Simulation summary

| Compound | Symmetry | Method | Result |
|---|---|---|---|
| Sc-Cu-Ga compound ScCu₈Ga₃ | #156 | r2SCAN meta-GGA | mean atoms-in-molecules (AIM) charge on Sc 1.59 e; mean atoms-in-molecules (AIM) charge on Cu -0.25 e; mean atoms-in-molecules (AIM) charge on Ga 0.13 e |
| lanthanum copper telluride (LaCuTe₂) | #113 | r²SCAN+rVV10 | mean atoms-in-molecules (AIM) charge on La 1.73 e; mean atoms-in-molecules (AIM) charge on Cu 0.26 e; mean atoms-in-molecules (AIM) charge on Te -0.99 e |
| tantalum palladium arsenide (TaPd₅As) | #123 | r2SCAN meta-GGA | mean atoms-in-molecules (AIM) charge on Ta 1.62 e; mean atoms-in-molecules (AIM) charge on Pd -0.32 e; mean atoms-in-molecules (AIM) charge on As -0.01 e |
| Ce-Pt-Al compound CePtAl₅ | #123 | r2SCAN meta-GGA | mean atoms-in-molecules (AIM) charge on Ce 0.88 e; mean atoms-in-molecules (AIM) charge on Pt -4.53 e; mean atoms-in-molecules (AIM) charge on Al 0.73 e |
| BaPd2Si | Pnma | r2SCAN meta-GGA | mean atoms-in-molecules (AIM) charge on Ba 1.30 e; mean atoms-in-molecules (AIM) charge on Pd -0.91 e; mean atoms-in-molecules (AIM) charge on Si 0.52 e |
| Hf2MnSi2 | C2/m | r2SCAN meta-GGA | mean atoms-in-molecules (AIM) charge on Hf 1.40 e; mean atoms-in-molecules (AIM) charge on Mn -0.06 e; mean atoms-in-molecules (AIM) charge on Si -1.37 e |
| scandium iridium silicide (Sc₃IrSi₃) | #12 | r2SCAN meta-GGA | mean atoms-in-molecules (AIM) charge on Sc 1.52 e; mean atoms-in-molecules (AIM) charge on Ir -2.12 e; mean atoms-in-molecules (AIM) charge on Si -0.82 e |
| beta-HfNi₃ | - | r2SCAN meta-GGA | mean atoms-in-molecules (AIM) charge on Hf 1.63 e; mean atoms-in-molecules (AIM) charge on Ni -0.54 e |
| Bi2 Cd1 O2 Se2 | #137 | r2SCAN meta-GGA | mean atoms-in-molecules (AIM) charge on Bi 1.78 e; mean atoms-in-molecules (AIM) charge on Cd 0.79 e; mean atoms-in-molecules (AIM) charge on O -1.24 e; mean atoms-in-molecules (AIM) charge on Se -0.94 e |
| Mg3Ni2In | Fd-3m | r2SCAN meta-GGA | mean atoms-in-molecules (AIM) charge on Mg 1.41 e; mean atoms-in-molecules (AIM) charge on Ni -1.93 e; mean atoms-in-molecules (AIM) charge on In -0.38 e |
| Y-Rh-Sn compound Y₃Rh₂Sn₃ | #63 | r2SCAN meta-GGA | mean atoms-in-molecules (AIM) charge on Y 1.67 e; mean atoms-in-molecules (AIM) charge on Rh -1.46 e; mean atoms-in-molecules (AIM) charge on Sn -0.70 e |
| Ag2 Bi1 Sb1 Se4 | #119 | r2SCAN meta-GGA | mean atoms-in-molecules (AIM) charge on Ag 0.40 e; mean atoms-in-molecules (AIM) charge on Bi 1.14 e; mean atoms-in-molecules (AIM) charge on Sb 0.96 e; mean atoms-in-molecules (AIM) charge on Se -0.72 e |
| cesium potassium thallium iodide (CsK₂Tl₃I₆) | #12 | r²SCAN+rVV10 | mean atoms-in-molecules (AIM) charge on Cs 0.79 e; mean atoms-in-molecules (AIM) charge on K 0.83 e; mean atoms-in-molecules (AIM) charge on Tl 0.60 e; mean atoms-in-molecules (AIM) charge on I -0.71 e |
| thorium copper silicide (ThCu₂Si₂) | #139 | r2SCAN meta-GGA | mean atoms-in-molecules (AIM) charge on Th 1.78 e; mean atoms-in-molecules (AIM) charge on Cu -0.34 e; mean atoms-in-molecules (AIM) charge on Si -0.56 e |
| Cl5 Fr2 O1 Ta1 | #107 | r²SCAN+rVV10 | mean atoms-in-molecules (AIM) charge on Fr 0.90 e; mean atoms-in-molecules (AIM) charge on Ta 2.65 e; mean atoms-in-molecules (AIM) charge on O -1.01 e; mean atoms-in-molecules (AIM) charge on Cl -0.69 e |
| potassium magnesium plutonium oxide (K₄MgPu₃O₁₂) | #229 | r²SCAN+U | mean atoms-in-molecules (AIM) charge on K 0.86 e; mean atoms-in-molecules (AIM) charge on Mg 1.78 e; mean atoms-in-molecules (AIM) charge on Pu 2.68 e; mean atoms-in-molecules (AIM) charge on O -1.10 e |
| calcium rhodium tin silicide (CaRh₆Sn₃Si) | #187 | r2SCAN meta-GGA | mean atoms-in-molecules (AIM) charge on Ca 1.40 e; mean atoms-in-molecules (AIM) charge on Rh -0.58 e; mean atoms-in-molecules (AIM) charge on Sn 0.38 e; mean atoms-in-molecules (AIM) charge on Si 0.93 e |
| Ca-Mg-Zn-In compound Ca₂MgZn₃In₄ | #115 | r2SCAN meta-GGA | mean atoms-in-molecules (AIM) charge on Ca 1.40 e; mean atoms-in-molecules (AIM) charge on Mg 1.46 e; mean atoms-in-molecules (AIM) charge on Zn -0.47 e; mean atoms-in-molecules (AIM) charge on In -0.71 e |
| Ag1 Cl8 H2 Pt1 | #12 | r²SCAN+rVV10 | mean atoms-in-molecules (AIM) charge on Ag 0.86 e; mean atoms-in-molecules (AIM) charge on Pt 1.08 e; mean atoms-in-molecules (AIM) charge on H 0.38 e; mean atoms-in-molecules (AIM) charge on Cl -0.34 e |
| ThCr2Si2-type BaCo₂As₂ | #139 | r2SCAN meta-GGA | mean atoms-in-molecules (AIM) charge on Ba 1.30 e; mean atoms-in-molecules (AIM) charge on Co 0.14 e; mean atoms-in-molecules (AIM) charge on As -0.79 e |
| W-Fe-Pd compound WFePd₆ | #123 | r2SCAN meta-GGA | mean atoms-in-molecules (AIM) charge on W 1.15 e; mean atoms-in-molecules (AIM) charge on Fe 0.75 e; mean atoms-in-molecules (AIM) charge on Pd -0.32 e |
| barium lutetium cobalt oxide (BaLu₂CoO₅) | #62 | r²SCAN+U | mean atoms-in-molecules (AIM) charge on Ba 1.53 e; mean atoms-in-molecules (AIM) charge on Lu 2.16 e; mean atoms-in-molecules (AIM) charge on Co 1.26 e; mean atoms-in-molecules (AIM) charge on O -1.42 e |
| HoBi2O4I | P4/mmm | r2SCAN meta-GGA | mean atoms-in-molecules (AIM) charge on Ho 2.26 e; mean atoms-in-molecules (AIM) charge on Bi 1.83 e; mean atoms-in-molecules (AIM) charge on O -1.32 e; mean atoms-in-molecules (AIM) charge on I -0.65 e |
| sodium iron sulfide (Na₂FeS₂) | #72 | r2SCAN meta-GGA | mean atoms-in-molecules (AIM) charge on Na 0.85 e; mean atoms-in-molecules (AIM) charge on Fe 0.92 e; mean atoms-in-molecules (AIM) charge on S -1.32 e |
| Pd8BiAs2 | P-1 | r2SCAN meta-GGA | mean atoms-in-molecules (AIM) charge on Pd -0.12 e; mean atoms-in-molecules (AIM) charge on Bi 0.61 e; mean atoms-in-molecules (AIM) charge on As 0.17 e |
| PdAuZn2 | Pmma | r2SCAN meta-GGA | mean atoms-in-molecules (AIM) charge on Pd -0.46 e; mean atoms-in-molecules (AIM) charge on Au -0.64 e; mean atoms-in-molecules (AIM) charge on Zn 0.55 e |
| B2 rubidium chloride | - | r²SCAN+rVV10 | mean atoms-in-molecules (AIM) charge on Rb 0.85 e; mean atoms-in-molecules (AIM) charge on Cl -0.85 e |
| Pd-Bi compound PdBi₂ | #225 | r²SCAN+rVV10 | mean atoms-in-molecules (AIM) charge on Pd -0.52 e; mean atoms-in-molecules (AIM) charge on Bi 0.26 e |
| Pd3PtAu12 | P4/mmm | r2SCAN meta-GGA | mean atoms-in-molecules (AIM) charge on Pd 0.08 e; mean atoms-in-molecules (AIM) charge on Pt -0.11 e; mean atoms-in-molecules (AIM) charge on Au -0.01 e |
| Sr2GaSn3 | Cm | r2SCAN meta-GGA | mean atoms-in-molecules (AIM) charge on Sr 1.35 e; mean atoms-in-molecules (AIM) charge on Ga -0.38 e; mean atoms-in-molecules (AIM) charge on Sn -0.77 e |
| Fe-Pd-Ag compound FePd₄Ag₂ | #166 | r2SCAN meta-GGA | mean atoms-in-molecules (AIM) charge on Fe 0.58 e; mean atoms-in-molecules (AIM) charge on Pd -0.19 e; mean atoms-in-molecules (AIM) charge on Ag 0.09 e |
| Hf-Co-Zn compound HfCo₂Zn | #123 | r2SCAN meta-GGA | mean atoms-in-molecules (AIM) charge on Hf 1.41 e; mean atoms-in-molecules (AIM) charge on Co -0.65 e; mean atoms-in-molecules (AIM) charge on Zn -0.11 e |